First-principles data

According to PBE, neutral F in an interstitial position (F_i) in stishovite (O2Si) (P42/mnm, no. 136) (24-atom supercell) has a net spin moment of the cell of 1 μB and a largest spin moment on one atom of 0.513 μB. At the PBEsol level, a neutral Nb vacancy (site 1 of 2) in K3TaNb2O9 (P4mm) (30-atom cell) (remark: doubtful: the moment doesn't fit the electron count, so bands are partly filled on this k-mesh) shows a net spin moment of the cell of 4.874 μB and a largest spin moment on one atom of 0.853 μB. At the PBE level, substitutional Br on the S site (BrS) (next to 3 Sc) in a sheet of Ge2S5Sc2 (1 of 20 replaced) (remark: doubtful: the moment doesn't fit the electron count, so bands are partly filled on this k-mesh) shows a net spin moment of the cell of 0.554 μB and a largest spin moment on one atom of 0.086 μB. At the LAK level, a neutral Na-site vacancy (VNa) in KNaO6Sb2 (R3, no. 146) (40-atom supercell) shows a net spin moment of the cell of 1 μB and a largest spin moment on one atom of 0.067 μB. According to r2SCAN+D3(BJ), substitutional Hg on the Ga site (HgGa) in Cu2GaO4Sc (P-3m1, no. 164) (1 of 4 replaced) has a net spin moment of the cell of 1 μB and a largest spin moment on one atom of 0.091 μB. At the HSE06 level, a neutral Cu-on-Al antisite in 2H-CuAlO2 (P63/mmc) (32-atom cell) (remark: doubtful) shows a net spin moment of the cell of 2 μB. According to PBE+D3(BJ), substitutional Pb on the In site (PbIn) in ordered In0.5Ga0.5Se (R3m, no. 160) (1 of 7 replaced) (remark: doubtful) has a net spin moment of the cell of 0.478 μB and a largest spin moment on one atom of 0.083 μB. According to PBEsol, a neutral P vacancy in NbPO5 (P4/nmm) (28-atom cell) has a net spin moment of the cell of 5 μB and a largest spin moment on one atom of 0.861 μB.